Calculated properties

Compound & Space group & Theory & Remark & E$_{form}$ [eV per atom] & measured \\
\hline
TiTaNbSi$_{6}$ & P2 & WC & doubtful: it includes the strain energy of another functional's geometry & -0.61 & - \\
MgSiO$_{3}$ & R32 & SevenNet-0 (machine-learned potential) & - & -2.62 & MgSiO3 (enstatite (orthorhombic), Pbca): formation enthalpy -1545.6 kJ/mol, or -3.2037 eV/atom (298.15 K) \\